When fergusonite samarium niobate is calculated with r²SCAN+D3 (remark: of the electrons alone, at long wavelengths), the optical index n is 2.12 and the Δn is 0.110.
When karrooite (magnesium dititanate) [No. 63] is calculated with rev-vdW-DF2, the bulk elastic modulus is 167 GPa. In the lab, it shows a bulk modulus of 165 GPa (karrooite, pseudobrookite type, ordered cations, isothermal, K' fixed at 4, high-pressure X-ray diffraction).